First-principles data

CuGa$_{2}$Te$_{4}$ (space group I$\bar{4}$2m, tetragonal) (Fmm2 symmetry before geometry optimization) was studied in PET-OMAD-S (machine-learned potential), where its compression modulus equals 35 GPa.

1T-ZrSe2 (space group P-3m1) (at 0.5 GPa) was studied in r2SCAN+D3(BJ), where its compression modulus equals 38 GPa.